Computed values

r2SCAN predicts that VAl3 in I4/mmm, #139 (D022 structure, in tension along [110], other stresses relaxed) has a d_min(V–Al) at peak stress (neighbor pairs of the unstrained lattice) of 2.63 angstrom, a d_max(V–Al) at peak stress over pairs that are neighbors at zero strain of 3.11 angstrom, a d_min(Al–Al) at peak stress (neighbor pairs of the unstrained lattice) of 2.63 angstrom and a largest separation of initially neighboring aluminum atoms at the highest stress reached of 3.11 angstrom.